Simulation summary

compound & functional & remark & result \\
\hline
gas-phase conversion of SiHCl$_{3}$ to SiCl$_{3}$SCH$_{3}$ via protonolysis by CH$_{3}$SH with release of H$_{2}$ & ωB97M-V//ωB97X-D3(BJ) & this method missed its lab check on activation energies & activation enthalpy at 298 K (from separated reactants, singlet path) 183.7 kJ/mol \\
insertion channel of the gas-phase SiF$_{2}$ + SiH(CH$_{3}$)$_{3}$ reaction leading to CH$_{3}$Si(CH$_{3}$)$_{2}$SiHF$_{2}$ & PBE0-D3(BJ)//ωB97X-D3(BJ) & the same calculation in ωB97M-V missed its lab check on activation energies & activation enthalpy at 298 K (from separated reactants, singlet path) 69.6 kJ/mol \\
the gas-phase silylation MoO2I2 + SiH2Cl2 → MoO2(SiHCl2)I + HI & CCSD(T)//ωB97X-D3(BJ) & not checked against measurements; its basis overbinds saddles with such heavy atoms, so the barrier is probably too low & activation enthalpy at 298 K (from separated reactants, singlet path) 157.3 kJ/mol \\
the gas-phase protolysis W(OH)2Br3 + H2O → W(OH)3Br2 + HBr & PBE0-D3(BJ)//ωB97X-D3(BJ) & the same calculation in ωB97M-V missed its lab check on activation energies; the saddle lies below the separated products; strong spin-orbit coupling is left out & activation enthalpy at 298 K (from separated reactants, doublet path) 8.6 kJ/mol \\
gas-phase abstraction Ir(EtCp)(CO)2 + O → Ir(cyclo[C(CHCH3)CHCHCHCH])(CO)2 + OH & PBE0-D3(BJ)//ωB97X-D3(BJ) & the same calculation in ωB97M-V missed its lab check on activation energies & activation enthalpy at 298 K (from separated reactants, triplet path) -46.0 kJ/mol \\
gas-phase conversion of Ta(CH$_{3}$O)$_{2}$(OH)$_{3}$ to Ta(CH$_{3}$O)(OH)$_{4}$ via protonolysis by H$_{2}$O with release of CH$_{3}$OH & PBE0-D3(BJ)//ωB97X-D3(BJ) & the same calculation in ωB97M-V missed its lab check on activation energies; the saddle lies below the separated products & activation enthalpy at 298 K (from separated reactants, singlet path) -8.4 kJ/mol \\